The complex formed by silicon replacing gallium and a vacancy on the gallium sublattice (Si_{Ga}–V_{Ga}) in GaP (charge +1, spin 3/2, about Cs symmetry, nucleus: P with 3 Ga at 2.34 to 2.37 Å, 3.92 Å from the atom with the most spin, mean of 2 alike) was studied in DD-PBE0 on HSE06 geometries (remark: the ground state is unsure; the isotropic part lacks core polarization), where its A_iso(³¹P) equals 113 MHz and its axial hyperfine parameter b of phosphorus-31 (with A∥ = a + 2b) equals 61.4 MHz.
Within PBEsol on HSE06 geometries, platinum replacing indium (Pt_{In}) in InP (charge +1, spin 1, about Cs symmetry, nucleus: P with 1 Pt at 2.36 Å and 3 In at 2.60 to 2.61 Å, 2.36 Å from the atom with the most spin) (remark: the ground state is unsure; the isotropic part lacks core polarization; in a test radical the isotropic part was over 25% off the all-electron value) is found to have an A_iso(³¹P) of 131 MHz and an axial hyperfine parameter b of phosphorus-31 (with A∥ = a + 2b) of 25.9 MHz.